Computed values

* delafossite silver aluminum oxide in R-3m, No. 166, (01-12) slab: r²SCAN+rVV10 surface energy per unit area 1.22 J/m2
* Th5PSe4 in C2/m, No. 12, (201) slab: r2SCAN surface energy per unit area 0.90 J/m2
* Ca3PdN in Pm-3m, No. 221, (221) slab: r²SCAN+rVV10 surface energy per unit area 0.96 J/m2
* AgCuZnSnTe4 in I-4, No. 82, (102) slab: r2SCAN surface energy per unit area 0.35 J/m2
* ZnBeO2 in I-42d, (110) surface: r2SCAN surface energy per unit area 1.32 J/m2
* Ag13Ga5 in Pm, No. 6, (201) slab: r2SCAN surface energy per unit area 0.93 J/m2
* BaAl2Te4 in P4/nbm, No. 125, (110) slab: r²SCAN+rVV10 surface energy per unit area 0.44 J/m2
* CrB-type nickel monoboride, (110) slab, treated as non-magnetic: r2SCAN surface energy per unit area 2.05 J/m2
* ordered Cs0.25K0.75 in P63/mmc, No. 194, (11-20) slab: r²SCAN+rVV10 surface energy per unit area 0.12 J/m2
* AcCu2Zn9 in I41/amd, No. 141, (110) slab: r2SCAN surface energy per unit area 1.30 J/m2
* AlI3Cl6 in C2/c, No. 15, (310) slab: r²SCAN+rVV10 surface energy per unit area 0.14 J/m2
* MgV2O5 in Cmcm, No. 63, (011) slab: r2SCAN surface energy per unit area 0.78 J/m2
* RuSi15C16 in Cm, No. 8, (010) slab: r2SCAN surface energy per unit area 2.62 J/m2
* BaMn2As2 (barium manganese arsenide) in I4/mmm, No. 139, (001) slab: r2SCAN (remark: may be polar) surface energy per unit area 1.25 J/m2
* Cu3GaS4 in I-42m, No. 121, (111) slab: r2SCAN surface energy per unit area 0.63 J/m2
* Zn2GaAsN4 in Pmn21, No. 31, (110) slab: r2SCAN surface energy per unit area 1.40 J/m2
* NbW4 in R-3m, No. 166, (01-15) slab: r2SCAN surface energy per unit area 3.30 J/m2
* Zr3Zn2O in P4132, No. 213, (111) slab: r2SCAN surface energy per unit area 1.70 J/m2
* ScNbNi2Sn2 in I-42d, No. 122, (213) slab, treated as non-magnetic: r2SCAN (remark: may be polar) surface energy per unit area 2.05 J/m2
* Tb16FeP15 in Im-3m, No. 229, (100) slab: r2SCAN surface energy per unit area 0.83 J/m2
* Co3Ni13 in Amm2, No. 38, (001) slab: r2SCAN surface energy per unit area 2.22 J/m2
* Sc2BiSe in P63/mmc, No. 194, (10-11) slab: r²SCAN+rVV10 surface energy per unit area 0.98 J/m2
* W5Mo4 in I4/mmm, No. 139, (631) slab: r2SCAN surface energy per unit area 3.44 J/m2
* Ta4NbGe3 in I4/mcm, No. 140, (211) slab: r2SCAN surface energy per unit area 2.09 J/m2